With PBE0, we obtain for Li2O (Pnma) (+1.2% biaxial strain in the (001) plane) a calculated band gap of 8.09 eV. Experiment gives unstrained Li2O (Fm-3m) a band gap of 8.0 eV (single crystal). Calculations on Zr2Fe2Sn (Cmmm) with DFT (PBEsol) yield a lowest optical phonon at the zone centre (negative if imaginary) of 110.6 cm⁻¹.